Calculated properties

compound & system & functional & remark & result \\
\hline
O-O dimer formed by self-trapped holes (peroxide, defect charge +2) in an amorphous oxide with cation ratio In:Ga:Zn = 2:1:3 & within a few Å of a VBM O site, initial bond lengths: O–Zn 1.93 Å, O–In 2.04 and 2.07 Å & DFT (r2SCAN) & a learned potential made the glass; not checked against measurements, and a related check on crystals missed; one site in one model; the holes would rather be in the valence band & trap depth E$_{c}$ − E$_{t}$ (2+/0) 1.25 eV; trap level E$_{t}$ − E$_{v}$ (2+/0) -0.06 eV \\
antipolar orthorhombic (Pbca) Hf0.5Zr0.5O2 with Si on 6.25% of the cation sites & clamped to the polar phase's (111) plane at -3% biaxial strain, in its own lowest orientation, one quasi-random Hf15Zr15Si2O64 cell & HSE06 on r2SCAN+rVV10 geometries & not checked against measurements; the monoclinic phase is strongly distorted & total energy minus that of the monoclinic film 83.2 meV per formula unit \\
gaseous TiCl4(NCMe) & name: (acetonitrile)tetrachlorotitanium & ωB97M-V without VV10//ωB97X-D3(BJ) & not checked against measurements & rotationally averaged electronic polarisability in the static limit 19.0 Å3 \\
isolated neutral Ca–Co atom pair & lowest state identified, atoms colliding head-on, vs. initial relative kinetic energy & scalar-relativistic MP2 & not checked against measurements; less sure, as one determinant describes the pair poorly; far from CCSD(T), as second order isn't enough & minimum interatomic separation R$_{min}$ in a collision at 1 eV 1.531 Å \\
elemental silicon (Si) & nearest-neighbor F$_{i}$–V$_{Si}$ pair, charge 0, spin 1/2, about Cs symmetry, nucleus: Si with 3 Si at 2.35 to 2.48 Å, 3.84 Å from the atom with the most spin, mean of 2 alike & PBEsol on HSE06 geometries & - & atomic spin population (Voronoi partitioning) 0.026 electrons \\
α-cristobalite SiO$_{2}$(101) slab with 4.9 Si-H terminations per nm² of surface & HfCl4 adsorbed, 1.63 nm² periodic slab model & r2SCAN+rVV10 & - & nearest-neighbour distance from the molecule's Cl to surface Si 3.61 Å; net Bader charge on the adsorbed molecule 0.01 e \\
MoF5 adsorbed on Si-terminated tetragonal MoSi2(112) & - & r2SCAN+rVV10//rev-vdW-DF2 & the same calculation in rev-vdW-DF2 missed its lab check & adsorption energy E$_{ads}$ (negative = bound) -3.41 eV; formation energy referenced to solid Mo and gas-phase HF and H$_{2}$ -4.26 eV \\
vacancy-compensated Ge-doped rocksalt Al$_{0.67}$Sc$_{0.33}$N (Ge on 18.8% and vacancies on 6.25% of all cation sites) & cell and ions relaxed to zero stress, single Al$_{20}$Sc$_{16}$Ge$_{9}$N$_{48}$ SQS cell & r2SCAN+rVV10 & - & effective coordination number (ECN) of N 5.0; mean bond length around N 2.071 Å \\
gas-phase ligand-exchange reaction WF$_{6}$ + Al(CH$_{3}$)$_{2}$Cl → WClF$_{5}$ + Al(CH$_{3}$)$_{2}$F & - & ωB97X-D3(BJ) (ωB97X-V for some structures) & - & relative entropy ΔS of the singlet TS in step 2 of 2 at 298 K and 1 bar (separated reactants as zero) -160.9 J/(mol K); zero-point part of the activation enthalpy with respect to the separated reactants in step 2 of the 2-step singlet mechanism 3.2 kJ/mol \\
gallium mononitride (GaN) & H$_{i}$ center, charge 0, spin 1/2, about C3v symmetry, nucleus: Ga with 4 N at 1.95 to 1.98 Å and 1 H at 2.05 Å, 2.05 Å from the atom with the most spin, mean of 3 alike & PBEsol on HSE06 geometries & this charge is never the stable one; the isotropic part lacks core polarization & isotropic hyperfine parameter a(⁶⁹Ga) -49.1 MHz; Ga-69 dipolar hyperfine constant A$_{dip}$ (A∥ = A$_{iso}$ + 2A_dip) 4.19 MHz \\
amorphous InGaZnO4 (cooled at 3 K/ps) & O atom (bonded to 2 In and 1 Ga; 3.21 Å from the defect) at interstitial H (charge -1; as a hydroxyl; nearest metals Ga at 2.5 Å, Zn at 2.5 Å, In at 2.6 Å, In at 2.6 Å and Zn at 3.3 Å) & DFT (r2SCAN) & not checked against measurements; a learned potential made the glass; it may ionize in a larger cell; metals trap two of the electrons, and in HSE06 such forms are almost never as stable as charge +1; without the cell's charged background, about 0.2 eV higher per unit of positive charge; with the core hole its sign may differ & initial-state contribution to the O 1s binding energy shift from the average over O atoms in the defect-free film -0.39 eV; O 1s binding energy shift without final-state effects, relative to the same atom in the absence of the defect -0.19 eV \\
gas-phase dissociative ionization e⁻ + Si(OH)(OtBu)2 → Si(OH)(OtBu) + OtBu⁺ (rearranged) + 2 e⁻ & - & B2GP-PLYP-D3(BJ)//ωB97X-D3(BJ) & not checked against measurements & minimum energy thermochemically required for the reaction at 0 K 8.82 eV \\